Formula, System, Method, Remark, Result
monoclinic HfO2, "defect pair of W on the Hf site and Lu on the Hf site, lowest-energy configuration for each charge state", r2SCAN, not checked against measurements, transition level above valence band (0/-1) 3.03 eV; pressure coefficient of the transition level's height above the valence band (0/-1) 18 meV/GPa; pressure coefficient of the transition level's depth below the conduction band (0/-1) -12 meV/GPa
bare W(110), "N atom (in C12H30MoN4; bonded to 2 C and Mo, and to W of the surface) of reacted Mo(NtBu)2(NMe2)2 (split into C10H24MoN3 (on W) and C2H6N (on W)), coverage 0.67 per nm²", RPBE ΔSCF on r2SCAN+rVV10 geometries, not checked against measurements; other products may be lower, "core-level N 1s binding-energy shift (relative to N bonded to 2 C and Mo in gaseous Mo(NtBu)2(NMe2)2, after adding the adsorbate-free surface's work function) -0.22 eV"
β-Si3N4(0001) with 6.0 NH2 and 6.0 NH per nm², "band of the rock of NH2 bonded to two Si (one mode per cell) at the reacting site after the step N-H* + MoCl5 → N-MoCl4* + HCl, 1.5 nm² cell", rev-vdW-DF2, "not checked against measurements; other bonds also changed, which the equation doesn't show; the product may have lower forms; less sure, as it couples to atoms that were held", "infrared intensity (per cell, field normal to the surface) 6.6 km/mol"
clean C54-TiSi2(001), "surface Si atom (bonded to 3 Si and 4 Ti, and to O of the adsorbate; level with the adsorbate-free surface's top heavy atom) beside intact adsorbed SO2, surface coverage 0.64 nm⁻²", RPBE ΔSCF on r2SCAN+rVV10 geometries, "its lab check passed, but had no case like this; the thin slab distorts; the surface is metastable, as it has a lower form; at best metastable, as a reacted form is lower", "core-level Si 2p3/2 binding energy (from the Fermi level, calibrated to one measured line) 99.84 eV; core-level Si 2p3/2 binding-energy shift (relative to the substrate's own line) 0.76 eV"
amorphous Ga-Zn oxide (Ga:Zn = 2:1), "Ga atom (bonded to 4 O; 2.63 Å from the defect) at interstitial H (charge +1; as a hydroxyl; nearest metals Ga at 2.2 Å, Ga at 2.4 Å, Ga at 2.6 Å, Ga at 3.1 Å and Zn at 3.3 Å)", r2SCAN, "such values missed their lab check; a learned potential made the glass; the sign means little, as η is near 1", quadrupole coupling C_Q of ⁷¹Ga 22.5 MHz; field-gradient asymmetry η 0.96
aqueous-phase Si–Sb bond cleavage of Si(OH)3–SbH2 by the HF2⁻ anion (cluster model of Si doped with Sb), "extra explicit waters: 3, etchant: 1 M, mechanism: associative", LC-ωPBE-D3(BJ)/SMD//B3LYP-D4, this method missed its lab check; the change with temperature is unreliable, "log10 of the Eyring rate per bond in s⁻¹ (80 °C, 1 mol/L of etchant) 2.6"
Zn_4/TiC(100) (clean surface), "lowest-lying isomer found, unreacted with the support", RPBE, the same calculation in r2SCAN+rVV10 missed its lab check, binding energy per atom against isolated adatoms (positive if bound) 0.37 eV; energy to detach one atom as an isolated adatom 0.65 eV; energy per atom relative to the bulk metal 0.33 eV; binding energy per atom against free atoms (positive if bound) 0.42 eV; energy to split into adsorbed clusters of 2 and 2 atoms 1.19 eV
"an SnS-type monolayer of Si2SeTe (Si and Se above, Si and Te below)", relaxed from a polar start, LDA, "not checked against measurements; rough, as the gap is nearly or fully closed; another form is lower than the polar one", thickness between its outer atomic planes 2.72 Å; polar displacement of the metals along the armchair axis 0.277 Å; electrostatic potential step (vacuum above minus below) -0.164 V